Simulation summary

ordered Al0.8Ga0.2P0.8As0.2 (#44)
functional: PET-OMat-S (machine-learned potential)
Debye temperature Θ_D from the average sound velocity: 472.1 K

LiIn2BiI6 (#146)
functional: HISS
Debye temperature Θ_D from the average sound velocity: 93.36 K

SrYAgSeTe2 (#63)
functional: SevenNet-0 (machine-learned potential)
Debye temperature Θ_D from the average sound velocity: 177.1 K

Hf2NiAu (#99)
functional: DFT (PBEsol)
Debye temperature Θ_D from the average sound velocity: 266.5 K

NaAcPH (#129)
functional: DFT (PBEsol)
Debye temperature Θ_D from the average sound velocity: 264.1 K

Ra2LaPO6 (#225)
functional: r2SCAN meta-GGA
Debye temperature Θ_D from the average sound velocity: 405.0 K

Li2BaSrSb2 (P-3m1)
functional: DFT (PBEsol)
Debye temperature Θ_D from the average sound velocity: 255.7 K

BaScAuTe3 (#63)
functional: DFT (PBEsol)
Debye temperature Θ_D from the average sound velocity: 179.7 K

In5GaAs2P4 (#5)
functional: PET-OMAD-S (machine-learned potential)
Debye temperature Θ_D from the average sound velocity: 278.7 K

LaAlCO (#166)
functional: DFT (PBEsol)
Debye temperature Θ_D from the average sound velocity: 509.9 K

Zr2NbNi2 (#71)
functional: DFT (PBEsol)
Debye temperature Θ_D from the average sound velocity: 247.1 K

HfZrMoAu (P4mm)
functional: DFT (PBEsol)
Debye temperature Θ_D from the average sound velocity: 248.0 K

CrGe2 (#139)
functional: DFT (PBEsol)
Debye temperature Θ_D from the average sound velocity: 547.0 K

VB4 (Immm)
functional: DFT (PBEsol)
Debye temperature Θ_D from the average sound velocity: 1286 K

Ba2Ag2O3 (#12)
functional: DFT (PBEsol)
Debye temperature Θ_D from the average sound velocity: 206.5 K

RbInS2 (#119)
functional: DFT (PBEsol)
Debye temperature Θ_D from the average sound velocity: 228.5 K

wolframite-type gallium tantalate
functional: DFT (PBEsol)
Debye temperature Θ_D from the average sound velocity: 499.7 K

RbLi2ScAs2 (#164)
functional: DFT-LDA
Debye temperature Θ_D from the average sound velocity: 323.7 K

MgZn2SeTeS (#8)
functional: DFT (PBEsol)
Debye temperature Θ_D from the average sound velocity: 252.4 K

LaInTe2 (R3m)
functional: DFT (PBEsol)
Debye temperature Θ_D from the average sound velocity: 149.9 K

Rh2MgIn (#123)
functional: HSE06 hybrid DFT
Debye temperature Θ_D from the average sound velocity: 397.1 K

RaMgSbH (#156)
functional: DFT (PBEsol)
Debye temperature Θ_D from the average sound velocity: 224.8 K

Ti4TaV3Mn2 (#38)
functional: MACE-MPA-0 (machine-learned potential)
Debye temperature Θ_D from the average sound velocity: 316.9 K

AgZnGaS3 (#8)
functional: DFT (PBEsol)
Debye temperature Θ_D from the average sound velocity: 292.3 K

Nb5Pt (Cmmm)
functional: DFT (PBEsol)
Debye temperature Θ_D from the average sound velocity: 342.8 K

ZrRh2Cu (#123)
functional: HSE06 hybrid DFT
Debye temperature Θ_D from the average sound velocity: 400.9 K

PdZn2 (#123)
functional: DFT (PBEsol)
Debye temperature Θ_D from the average sound velocity: 256.4 K

Cu3AuAg8 (#12)
functional: EAM (force field)
Debye temperature Θ_D from the average sound velocity: 245.4 K

ordered Mg0.5Zn0.5La (#123)
functional: vdW-DF2
Debye temperature Θ_D from the average sound velocity: 212.7 K

La4C4S3O (#8)
functional: MACE-MPA-0+D3(BJ) (machine-learned potential)
Debye temperature Θ_D from the average sound velocity: 252.2 K

SnSi5 (#10)
functional: PET-OMAD-S (machine-learned potential)
Debye temperature Θ_D from the average sound velocity: 420.4 K

Ta2NbPt3Al6 (#65)
functional: PET-OMat-S (machine-learned potential)
Debye temperature Θ_D from the average sound velocity: 304.0 K